Calculated properties

1. monoclinic BiMgTaO5 (P21/c): r2SCAN shifted to the HSE06 gap absorption threshold for vertical transitions at α = 1 μm⁻¹ 4.98 eV, theoretical onset–gap separation (E_onset − E_gap) 0.14 eV, absorption threshold for vertical transitions at α = 10 μm⁻¹ 5.27 eV, α_dir(589 nm) 0.00 per μm, limiting efficiency of a 0.5-micrometre-thick solar cell based on the direct absorption spectrum 0.0 %